First-principles data

We ran r²SCAN + a Boltzmann size-effect model on nickeline (NiAs) (P63/mmc) ((11-20) top surface, current along [0001], single crystal with fully diffuse surfaces) (remark: not checked against measurements; its bulk resistivity comes from a calculation that missed its lab check; the lattice has imaginary phonons at 295 K in one or more functionals) and found that its 295 K resistivity of a square nanowire, 5 nm × 5 nm cross-section is 31.5 uOhm cm, its 295 K resistivity of a square nanowire, 10 nm × 10 nm cross-section is 22.6 uOhm cm and its 295 K resistivity of a square nanowire, 20 nm × 20 nm cross-section is 18.0 uOhm cm.

When D019 MoRh3 (P63/mmc) ((10-11) top surface, current along [-12-10], single crystal with fully diffuse surfaces) is calculated with r²SCAN + a Boltzmann size-effect model (remark: not checked against measurements; its bulk resistivity comes from a calculation that missed its lab check), the 295 K resistivity of a square nanowire, 5 nm × 5 nm cross-section is 39.4 uOhm cm, the 295 K resistivity of a square nanowire, 10 nm × 10 nm cross-section is 29.8 uOhm cm and the 295 K resistivity of a square nanowire, 20 nm × 20 nm cross-section is 24.8 uOhm cm.

When Heusler Cu2ZrAl (monocrystalline with (110) top facet, current flow along [1-10], zero surface specularity) is calculated with r²SCAN + a Boltzmann size-effect model (remark: not checked against measurements; its bulk resistivity comes from a calculation that missed its lab check), the 295 K resistivity of a square nanowire, 5 nm × 5 nm cross-section is 43.2 uOhm cm, the 295 K resistivity of a square nanowire, 10 nm × 10 nm cross-section is 29.2 uOhm cm and the 295 K resistivity of a square nanowire, 20 nm × 20 nm cross-section is 22.5 uOhm cm.

When Ti2AlN MAX phase (monocrystalline with (11-20) top facet, current flow along [1-100], zero surface specularity) is calculated with r²SCAN + a Boltzmann size-effect model (remark: not checked against measurements; its bulk resistivity comes from a calculation that missed its lab check), the 295 K resistivity of a square nanowire, 5 nm × 5 nm cross-section is 36.6 uOhm cm, the 295 K resistivity of a square nanowire, 10 nm × 10 nm cross-section is 26.1 uOhm cm and the 295 K resistivity of a square nanowire, 20 nm × 20 nm cross-section is 20.7 uOhm cm.

We ran r²SCAN + a Boltzmann size-effect model on Li2AgIn (F-43m) ((001) top surface, current along [110], single crystal with fully diffuse surfaces) (remark: not checked against measurements; its bulk resistivity comes from a calculation that missed its lab check) and found that its 295 K resistivity of a square nanowire, 5 nm × 5 nm cross-section is 27.9 uOhm cm, its 295 K resistivity of a square nanowire, 10 nm × 10 nm cross-section is 17.6 uOhm cm and its 295 K resistivity of a square nanowire, 20 nm × 20 nm cross-section is 12.4 uOhm cm.

When delta-Pd2Al3 (P-3m1) ((0001) top surface, current along [11-20], single crystal with fully diffuse surfaces) is calculated with r²SCAN + a Boltzmann size-effect model (remark: not checked against measurements; its bulk resistivity comes from a calculation that missed its lab check), the 295 K resistivity of a square nanowire, 5 nm × 5 nm cross-section is 30.0 uOhm cm, the 295 K resistivity of a square nanowire, 10 nm × 10 nm cross-section is 17.9 uOhm cm and the 295 K resistivity of a square nanowire, 20 nm × 20 nm cross-section is 11.7 uOhm cm.

When CrB-type ScSi (single-crystalline, (100) top surface, in-plane current with I ⟂ [001], specularity parameter p = 0 at all surfaces) is calculated with r²SCAN + a Boltzmann size-effect model (remark: not checked against measurements; its bulk resistivity comes from a calculation that missed its lab check), the 295 K resistivity of a square nanowire, 5 nm × 5 nm cross-section is 113 uOhm cm, the 295 K resistivity of a square nanowire, 10 nm × 10 nm cross-section is 69.0 uOhm cm and the 295 K resistivity of a square nanowire, 20 nm × 20 nm cross-section is 47.9 uOhm cm.

When beta-WB (Cmcm) ((011) top surface, current in that plane and perpendicular to [100], single crystal with fully diffuse surfaces) is calculated with r²SCAN + a Boltzmann size-effect model (remark: not checked against measurements; its bulk resistivity comes from a calculation that missed its lab check), the 295 K resistivity of a square nanowire, 5 nm × 5 nm cross-section is 24.8 uOhm cm, the 295 K resistivity of a square nanowire, 10 nm × 10 nm cross-section is 18.4 uOhm cm and the 295 K resistivity of a square nanowire, 20 nm × 20 nm cross-section is 15.2 uOhm cm.

We ran RPBE + a Boltzmann size-effect model on Pt2Si (I4/mmm) (averaged over orientations, single crystal with fully diffuse surfaces) (remark: not checked against measurements; its bulk resistivity comes from a calculation that missed its lab check) and found that its 295 K resistivity of a square nanowire, 5 nm × 5 nm cross-section is 34.4 uOhm cm, its 295 K resistivity of a square nanowire, 10 nm × 10 nm cross-section is 19.8 uOhm cm, its 295 K resistivity of a square nanowire, 20 nm × 20 nm cross-section is 12.3 uOhm cm and its 295 K resistivity of a square nanowire, 50 nm × 50 nm cross-section is 7.70 uOhm cm.

When intermetallic ScCu2 (I4/mmm) (single-crystalline, (001) top surface, in-plane current with I ⟂ [100], specularity parameter p = 0 at all surfaces) is calculated with r²SCAN + a Boltzmann size-effect model (remark: not checked against measurements; its bulk resistivity comes from a calculation that missed its lab check), the 295 K resistivity of a square nanowire, 5 nm × 5 nm cross-section is 30.2 uOhm cm, the 295 K resistivity of a square nanowire, 10 nm × 10 nm cross-section is 21.0 uOhm cm and the 295 K resistivity of a square nanowire, 20 nm × 20 nm cross-section is 16.3 uOhm cm.

We ran RPBE + a Boltzmann size-effect model on intermetallic WRh3 (P63/mmc) (monocrystalline, zero surface specularity, mean over crystallographic orientations) (remark: not checked against measurements; its bulk resistivity comes from a calculation that missed its lab check) and found that its 295 K resistivity of a square nanowire, 5 nm × 5 nm cross-section is 46.8 uOhm cm, its 295 K resistivity of a square nanowire, 10 nm × 10 nm cross-section is 34.9 uOhm cm, its 295 K resistivity of a square nanowire, 20 nm × 20 nm cross-section is 28.8 uOhm cm and its 295 K resistivity of a square nanowire, 50 nm × 50 nm cross-section is 25.2 uOhm cm.

When LuGe2 (Cmcm) ((101) top surface, current along [10-1], single crystal with fully diffuse surfaces) is calculated with r²SCAN + a Boltzmann size-effect model (remark: not checked against measurements; its bulk resistivity comes from a calculation that missed its lab check), the 295 K resistivity of a square nanowire, 5 nm × 5 nm cross-section is 33.9 uOhm cm, the 295 K resistivity of a square nanowire, 10 nm × 10 nm cross-section is 26.6 uOhm cm and the 295 K resistivity of a square nanowire, 20 nm × 20 nm cross-section is 22.9 uOhm cm.